{"formula": "WRu3Si2", "sg": "P4/mmm", "xc": "SevenNet-l3i5 (machine-learned potential)", "V/N [Å^3/atom]": 13.6}